r2SCAN gives tetragonal Ba2Pd4CuSn3 (space group No. 115) a permittivity at 633 nm (ε1) of -5.3 and a permittivity at 633 nm (ε2) of 9.8. r2SCAN predicts that cubic Sr2MgIrO6 (space group No. 225) has a field gradient's asymmetry (O) of 0.05, a quadrupole coupling size (O) of 4.52 MHz and a highest NQR line (O) of 1.36 MHz. r2SCAN predicts that La2CuIn3 (space group Pmm2) has a mean Bader basin volume (La) of 24.9 Å³, a mean Bader basin volume (Cu) of 21.9 Å³ and a mean Bader basin volume (In) of 29.6 Å³. r2SCAN predicts that orthorhombic MnFeCo2P2 (space group No. 26) has an electrons per atom (filled shells, P 3p) of 3.8 and a band centre from the Fermi level (filled shells, P 3p) of -5.66 eV. r2SCAN predicts that Sc3Zr3FeSb2 (space group P-62m) has a nearest neighbours (Sc–Fe) of 2.65 Å, a nearest neighbours (Sc–Sb) of 2.97 Å and a nearest neighbours (Zr–Sb) of 3.03 Å. r²SCAN+rVV10 predicts that hexagonal BaAsN (space group No. 187) has a volume of 26 Å³ per atom. r2SCAN gives tetragonal Ti5Ru4Ag (space group No. 123) a resistivity times mean free path along worst axis of 32.7 ×10⁻¹⁶ Ω m². r2SCAN gives the 121Sb Mössbauer parameters of orthorhombic Y3CSb (space group No. 63) an isomer shift against InSb (Sb) of 1.61 mm/s, a quadrupole coupling (Sb) of 4.01 mm/s, a field gradient Vzz (Sb) of -9.14 ×10²¹ V/m² and a field gradient's asymmetry (Sb) of 0.27. HSE06 predicts that cubic PtSnSe (space group No. 198) has a computed least direct gap of 1.10 eV, a computed band gap with spin-orbit coupling of 0.78 eV and a computed least direct gap with spin-orbit coupling of 1.12 eV. r2SCAN predicts that tetragonal ScPd2Sb (space group No. 139) has an interband ε2 (3 eV) of 11 and an interband ε2 (5 eV) of 9.7. r²SCAN+U+rVV10 predicts that Cs3TiCl6 (space group C2/c) has an other spins edge below the valence band top of 1.76 eV and an other spins edge above the conduction band bottom of 0.61 eV. r²SCAN+rVV10 predicts that monoclinic Ag3Br3Cl2 (space group No. 8) has an electrons per atom (filled shells, Ag 4d) of 9.7, a band centre from the Fermi level (filled shells, Ag 4d) of -3.18 eV, an electrons per atom (filled shells, Br 4p) of 5.4, a band centre from the Fermi level (filled shells, Br 4p) of -2.64 eV, an electrons per atom (filled shells, Cl 3p) of 5.5 and a band centre from the Fermi level (filled shells, Cl 3p) of -2.76 eV.